stibnite (Sb₂S₃), Te_Sb defect, site 4c at 0.03 0.25 0.17, in the growth that favours it most
functional: r2SCAN+rVV10 with HSE06 band edges
formation energy with Fermi level in mid gap: 0.41 eV

MgCoBO₄ (Pnma, no. 62), Pr_Mg defect, in the growth that favours it most
functional: r2SCAN with HSE06 band edges
formation energy with Fermi level in mid gap: 2.80 eV

monoclinic ZrO₂, Cuᵢ defect, in the growth that favours it most
functional: r2SCAN with HSE06 band edges
remark: further charges may be stable
formation energy with Fermi level in mid gap: 2.13 eV

CaCdSn2Se4 (P2/m), N on Se's site, site 2m at 0.26 0 0.76, in the growth that favours it most
functional: r2SCAN+rVV10 with HSE06 band edges
formation energy with Fermi level in mid gap: 2.46 eV

Ba₂ZnSi₂O₇ (C2/c, no. 15), Li_Zn defect, in the growth that favours it most
functional: r2SCAN with HSE06 band edges
remark: further charges may be stable
formation energy with Fermi level in mid gap: -0.06 eV

AgMoO2(PO4) (P21/c), N on O's site, site 4e at 0.04 0.16 0.76, in the growth that favours it most
functional: r2SCAN with HSE06 band edges
formation energy with Fermi level in mid gap: 3.33 eV

Cu₂ScInO₄ (P-3m1, no. 164), Zr_Sc defect, in the growth that favours it most
functional: r2SCAN with HSE06 band edges
remark: further charges may be stable
formation energy with Fermi level in mid gap: 0.74 eV

Sr₃ScP₃ (P2₁/c, no. 14), O_P defect, site 4e at 0.38 0.08 0.66, in the growth that favours it most
functional: r2SCAN+rVV10 with HSE06 band edges
formation energy with Fermi level in mid gap: 0.67 eV

MgPdPt₂O₆ (Cmmm, no. 65), N_O defect, site 8p at 0.21 0.37 0, in equilibrium with the phases into which the crystal would decompose
functional: r2SCAN with HSE06 band edges
formation energy with Fermi level in mid gap: 2.58 eV

TlAgTe (Pnma), Fe on Ag's site, in the growth that favours it most
functional: r2SCAN+rVV10 with HSE06 band edges
formation energy with Fermi level in mid gap: 0.78 eV

TlBiS₂ (R-3m, no. 166), Sn_Bi defect, in the growth that favours it most
functional: r2SCAN+rVV10 with HSE06 band edges
formation energy with Fermi level in mid gap: 0.13 eV

V₂O₅ (Cmcm, no. 63), Cl_O defect, site 8f at 0 0.04 0.12, in equilibrium with the phases into which the crystal would decompose
functional: r2SCAN+rVV10 with HSE06 band edges
formation energy with Fermi level in mid gap: 1.41 eV